First-principles data

When the (110) orthorhombic Hf1 Se4 Ti1 surface (No. 74) (film thickness 10.3 Å) is calculated with HISS, the E_vac − E_CBM is 5.05 eV.
We ran HSE06 on the (110) monoclinic I2 Pb3 S2 surface (No. 12) (film thickness 12.3 Å) and found that its E_vac − E_CBM is 3.38 eV.
We ran AM05 on the (10-10) trigonal F6 Tl2 Zr1 surface (No. 164) (film thickness 21.0 Å) and found that its E_vac − E_CBM is 1.99 eV.
When the (11-20) rhombohedral As3 B5 P1 Sb1 surface (No. 160) (film thickness 6.8 Å) is calculated with r²SCAN+D3(BJ)-ATM, the E_vac − E_CBM is 4.72 eV.
We ran r²SCAN+D3(BJ)-ATM on the (100) tetragonal As2 Zn1 surface (No. 96) (film thickness 8.0 Å) and found that its E_vac − E_CBM is 4.38 eV.
We ran HSE06 on the (110) tetragonal Cd1 Pb2 S1 Se2 surface (No. 107) (film thickness 11.9 Å) and found that its E_vac − E_CBM is 3.65 eV.
We ran PBEsol on the (110) monoclinic Ba1 N3 W1 surface (No. 12) (film thickness 14.9 Å) and found that its E_vac − E_CBM is 1.52 eV.
We ran SG4 on the (100) PbFCl-type YSF surface (film thickness 9.3 Å) and found that its E_vac − E_CBM is 3.40 eV.
When a sheet of HfZr3S8 is calculated with N12-SX, the E_vac − E_CBM is 4.92 eV.
When the (11-20) rhombohedral Ba2 Se1 Te1 surface (No. 166) (film thickness 19.0 Å) is calculated with PBEsol, the E_vac − E_CBM is 2.62 eV.
We ran LDA on a two-dimensional structure of monoclinic S1 Se1 Sn1 (No. 15) (thickness of 2 layers) and found that its E_vac − E_CBM is 5.50 eV.
When the (100) orthorhombic I1 Na1 O3 surface (No. 62) (film thickness 12.8 Å) is calculated with HSE06, the E_vac − E_CBM is 2.88 eV.
When the (010) orthorhombic Hf2 O8 Ti1 W1 surface (No. 35) (film thickness 10.1 Å) is calculated with HSE06 (remark: doubtful), the E_vac − E_CBM is 4.01 eV.
When a neutral Sn vacancy (next to 6 S) in a sheet of Sn2PtS5Se (27-atom cell) is calculated with HSE06 (remark: doubtful), the E_vac − E_CBM is 4.30 eV.
When a two-dimensional structure of rhombohedral In2 S1 Te1 (No. 160) (thickness of 3 layers) is calculated with rVV10 (remark: doubtful), the E_vac − E_CBM is 5.85 eV.
When the (110) monoclinic Ca2 O8 Ti3 surface (No. 12) (film thickness 15.7 Å) is calculated with vdW-DF-C09, the E_vac − E_CBM is 3.10 eV.
When the (110) surface of Al2SiS (I-42d) (15.7 Å film) is calculated with r²SCAN+D4, the E_vac − E_CBM is 4.38 eV.
We ran PBEsol+D3 on the (110) tetragonal Ga2 Ge1 S1 surface (No. 122) (film thickness 11.9 Å) and found that its E_vac − E_CBM is 3.91 eV.
When the (110) tetragonal O1 S1 Zn2 surface (No. 122) (film thickness 3.5 Å) is calculated with WC, the E_vac − E_CBM is 3.31 eV.
We ran r2SCAN on the (111) cubic Bi2 Mg6 N1 surface (No. 225) (film thickness 10.4 Å) and found that its E_vac − E_CBM is 3.34 eV.
We ran HISS on the (100) monoclinic Bi1 Cu1 Mn1 Se3 surface (No. 11) (film thickness 15.1 Å) (remark: not the ground state) and found that its E_vac − E_CBM is 4.16 eV.
We ran TM on the (11-20) surface of RbMgRhCl6 (P312) (12.5 Å film) and found that its E_vac − E_CBM is 5.45 eV.
When the (010) monoclinic Au1 Na1 Se2 surface (No. 14) (film thickness 16.7 Å) is calculated with r2SCAN, the E_vac − E_CBM is 4.74 eV.
We ran HISS on the (100) surface of CaMgSb (I4/mmm) (4.4 Å film) and found that its E_vac − E_CBM is 3.03 eV.
We ran vdW-DF-cx on the (11-20) rhombohedral Ba1 P2 Zr1 surface (No. 166) (film thickness 7.8 Å) and found that its E_vac − E_CBM is 2.78 eV.
When the (010) orthorhombic Cl1 Lu1 O3 Se1 surface (No. 62) (film thickness 6.8 Å) is calculated with HSE06, the E_vac − E_CBM is 2.07 eV.
We ran PBEsol+D3(BJ) on the (010) monoclinic Cs1 Se2 Te1 Tl1 surface (No. 12) (film thickness 8.1 Å) and found that its E_vac − E_CBM is 3.41 eV.
When the (010) surface of MgV2Se4 (C2/m) (6.8 Å film) is calculated with r2SCAN, the E_vac − E_CBM is 4.72 eV.
We ran r2SCAN on the (010) surface of Cd3ZnS2Se2 (Amm2) (10.5 Å film) and found that its E_vac − E_CBM is 3.72 eV.
We ran HSE06 on the (11-20) surface of HgGeS (P3m1) (10.7 Å film) and found that its E_vac − E_CBM is 4.01 eV.
We ran HSE06+D3 on a sheet of BiRhBr6 (C2) (1 layer) and found that its E_vac − E_CBM is 4.40 eV.
When the (11-20) trigonal Cu1 Sc1 Se2 surface (No. 156) (film thickness 15.5 Å) is calculated with PBEsol, the E_vac − E_CBM is 3.99 eV.